Calculations on the initial uptake of Mo(C6H6)2 with no inhibitor on clean Mo(110) surface versus an a-SiO$_{2}$ surface with 4.1 OH groups per nm² (under 10 Pa of precursor) with transition-state theory on rev-vdW-DF2//r²SCAN+rVV10 (no better than guessing on published processes) (remark: this method missed its lab check on sticking probabilities; first steps on ideal surfaces, not a film's selectivity; one patch of a glass that a learned potential made; the limits are for a further step that takes 1 s or no time; the slab has a lower form; this approach missed its lab check on selectivity; uptake on Mo(110) may be too high; uptake on SiO2 may be too low) yield a lower bound on log10(r$_{uptake}$ on Mo(110) / r$_{uptake}$ on SiO$_{2}$) at 150 °C of 4.5, a lower bound on log10(r$_{uptake}$ on Mo(110) / r$_{uptake}$ on SiO$_{2}$) at 250 °C of 4.5, a lower bound on log10(r$_{uptake}$ on Mo(110) / r$_{uptake}$ on SiO$_{2}$) at 350 °C of 4.4, a log10(uptake rate on Mo(110) / uptake rate on SiO$_{2}$) at 150 °C, upper limit of 7.9, a log10(uptake rate on Mo(110) / uptake rate on SiO$_{2}$) at 250 °C, upper limit of 9.8 and a log10(uptake rate on Mo(110) / uptake rate on SiO$_{2}$) at 350 °C, upper limit of 11.1.